Simulation summary

rev-vdW-DF2 run on TaAuLiCl6 (R3, #146), -3% uniaxial deformation along [1-100], cell otherwise fixed (remark: doubtful: the average over energy may be far from the value at the Fermi level itself, and can even change the other way) finished: average DOS within approximately ±0.2 eV of the Fermi level = 0.629 states/eV per atom
LDA+U run on Bi2Ni2BaO (P4/mmm, #123) (remark: doubtful) finished: average DOS within approximately ±0.2 eV of the Fermi level = 0.548 states/eV per atom
LAK run on AuAgSn2 (P-3m1) finished: average DOS within approximately ±0.2 eV of the Fermi level = 0.315 states/eV per atom, ⟨vF⟩ = 11.56 10⁵ m/s
DFT-PBE run on VTaCSi (R3m, #160) finished: average DOS within approximately ±0.2 eV of the Fermi level = 0.906 states/eV per atom
RPBE run on Sn2Cu5Ag (Pm, #6), (001) in-plane biaxial strain of -0.5% finished: average DOS within approximately ±0.2 eV of the Fermi level = 0.253 states/eV per atom
DFT-PBE run on TiCo2Nb (P4/mmm) (remark: not the ground state) finished: average DOS within approximately ±0.2 eV of the Fermi level = 1.042 states/eV per atom, ⟨vF⟩ = 2.810 10⁵ m/s, spin polarization around the Fermi energy = 45.31 %, maximum site-projected spin moment = 1.123 Bohr magnetons
DFT (LDA) run on Co4MoTi (F-43m, #216), +1.5% uniaxial deformation along [111], cell otherwise fixed finished: average DOS within approximately ±0.2 eV of the Fermi level = 1.774 states/eV per atom
DFT (LDA) run on ReVS2Te2 (P-6m2, #187) finished: average DOS within approximately ±0.2 eV of the Fermi level = 0.535 states/eV per atom
DFT-PBE run on Zr2NdNaO6 (Fm-3m, #225), under 15 GPa pressure finished: average DOS within approximately ±0.2 eV of the Fermi level = 0.818 states/eV per atom, spin polarization around the Fermi energy = 92.92 %, maximum site-projected spin moment = 2.944 Bohr magnetons
DFT-PBEsol run on Mo2Re (Fmmm), +1% biaxial strain in the (001) plane finished: average DOS within approximately ±0.2 eV of the Fermi level = 0.883 states/eV per atom, ⟨vF⟩ = 6.493 10⁵ m/s, elastic strain energy = 4.311 meV/atom, average in-plane stress (tensile positive) = 4.809 GPa
DFT-PBE run on ReMoS4, atomically thin sheet, +3% in-plane biaxial strain finished: average DOS within approximately ±0.2 eV of the Fermi level = 0.497 states/eV per atom, elastic strain energy = 10.46 meV/atom, avg. in-plane σ2D (tension > 0) = 1.912 N/m
optB88-vdW run on Si2GeSn (P-6m2, #187), (0001) in-plane biaxial strain of +2.4% finished: average DOS within approximately ±0.2 eV of the Fermi level = 0.114 states/eV per atom